DFT results

Crystal; Space group; Functional; MnRhSb–MnAuSb mixing energy (F4̄3m endmembers as reference) [meV per atom]
Mn₄Rh₃AuSb₄; P4̄3m, No. 215; BEEF-vdW; -20.1